* gaseous B(CF3)3, name: tris(trifluoromethyl)borane: B2GP-PLYP-D3(BJ)//ωB97X-D3(BJ) (remark: not checked against measurements; the ion is at best metastable) IE_ad (rearranged cation structure) 10.30 eV
* gaseous c-C4H2F4, name: 3,3,4,4-tetrafluorocyclobutene: ωB97M-V//ωB97X-D3(BJ) (remark: not checked against measurements) IE_ad (rearranged cation structure) 10.41 eV, first VDE of the corresponding monoanion 0.86 eV